Simulation summary

Formula & Symmetry & Functional & Result \\
\hline
Mg2S3Sr & P-3m1 & DFT-PBEsol & elastic stiffness c33 126.5 GPa; elastic stiffness c44 45.69 GPa; ν (Hill average) 0.247; longitudinal sound velocity vl (polycrystalline) 6.204 km s⁻¹; speed of sound (shear waves, polycrystal) 3.595 km s⁻¹; Debye temperature from elastic constants 435.9 K \\
SrAg2GeS3Se & P1 & DFT-PBEsol & cell length a 6.142 angstrom; b 6.171 angstrom; unit cell dimension c 6.178 angstrom; crystal density 5.094 g/cm3; average nearest-neighbour interatomic distance 2.417 angstrom; Ag–neighbour distance averaged over the 5 closest atoms 2.673 angstrom \\